Sc2Ge2Te5 (P-3m1)
functional: rev-vdW-DF2
cell volume per atom: 29 Å^3/atom